{"formula": "gaseous La(NH2)(NEtMe)2⁺", "case": "doublet, cation of: amidobis(ethylmethylamido)lanthanum", "xc": "ωB97X-D3(BJ)", "lowest Hirshfeld spin population on one ethylmethylamido ligand": 0.00, "highest Hirshfeld spin population on one ethylmethylamido ligand": 0.96}